compound, symmetry, system, functional, remark, result
tantalum nitride Ta4N5, "I4/m, no. 87", "H diffusing interstitially, highest-lying saddle-point configuration for hydrogen migration in the [001] direction, 1-fold coordinated by nitrogen", r2SCAN, -, QTAIM atomic charge q(H) -0.03 e; V_Bader(H) 2.5 Å3
a-In–Ga–Zn–O with cation ratio In:Ga:Zn = 1:3:6, -, "O atom (bonded to 1 Ga and 3 Zn; 3.05 Å from the defect) at interstitial H (charge +1; as a hydroxyl; nearest metals Zn at 2.3 Å, Zn at 2.4 Å, Zn at 2.5 Å, Ga at 2.8 Å and Zn at 2.8 Å)", r2SCAN, such values missed their lab check; a learned potential made the glass, ¹⁷O quadrupole coupling C_Q (eQV_zz/h) 2.66 MHz; electric field gradient asymmetry parameter 0.76